Calculated properties

crystal & case & method & remark & result \\
\hline
β-Si3N4(0001) slab with 6.0 NH2 and 6.0 NH surface sites per nm² & reaction N-GaEt2* + NH3 + NH3 → N-GaEt(NH2)* + C2H6 + NH3 (co-reactant's ligand exchange; following N-H* + GaEt3 → N-GaEt2* + C2H6; the grafted Ga is bonded to one N and one NH2 of the surface), periodic cell with a 1.50 nm² cross section & transition-state theory on HSE06-D3(BJ)//r2SCAN+rVV10 & r2SCAN+rVV10 missed its lab check on barriers & log10 of the rate constant (s⁻¹) for reaction from the adsorbed state at 100 °C -12.4; log10 of the rate constant (s⁻¹) for reaction from the adsorbed state at 200 °C -7.5; log10 of the rate constant (s⁻¹) for reaction from the adsorbed state at 300 °C -4.4; log10 of the rate constant (s⁻¹) for reaction from the adsorbed state at 400 °C -2.2 \\
a-SiO2 with 2.1 OSiMe3/nm² and 2.1 OH/nm² & etch step (*O)3Si(OSi(CH3)3) + HF(g) + HF(g) → (*O)2SiF(OSi(CH3)3) + *OH + HF(g) (HF breaking the Si-O back bond, with a second HF as the proton's relay), at the Si atom initially coordinated to four O atoms at 1.60, 1.60, 1.66 and 1.66 Å, breaking the 1.66 Å bond, 1.45 nm² supercell & transition-state theory on HSE06-D3(BJ)//r2SCAN+rVV10 with a CCSD(T) cluster correction & r2SCAN+rVV10 missed its lab check on barriers; one patch of a glass that a learned potential made; one site of one small amorphous model; the reference surface relaxed to a lower form & log10 of the rate constant in s⁻¹ for reaction from the adsorbed state at 25 °C -7.2; log10 of the rate constant in s⁻¹ for reaction from the adsorbed state at 250 °C 0.6; log10 of the rate constant in s⁻¹ for reaction from the adsorbed state at 600 °C 4.7 \\